First-principles data

We ran LAK ΔSCF on r2SCAN geometries on an In atom (with a share of the trapped electrons; neighbours O at 2.08, 2.12, 2.13 and 2.22 Å; nearest metal In at 2.88 Å; 3.37 Å from the defect) at interstitial H (charge -1; as a hydroxyl; nearest metals In at 2.5 Å, Ga at 2.5 Å, Ga at 2.6 Å, Zn at 2.6 Å and In at 3.1 Å) in amorphous InGaZnO4 of low density (5.53 g/cm³) (remark: not checked against measurements; a learned potential made the glass; metals trap two of the electrons, and in HSE06 such forms are almost never as stable as charge +1; includes a lasting rearrangement of the glass; without the cell's charged background, about 0.2 eV higher per unit of positive charge) and found that its In 3d BE shift vs. mean In BE of the defect-free film is -0.35 eV.